{"formula": "zinc-blende CdTe", "sg": "No. 216", "case": "V_Cd^× center, 32-atom simulation cell, Cd-rich chemical potentials", "xc": "DFT (PBE)", "ΔEf [eV]": 2.4}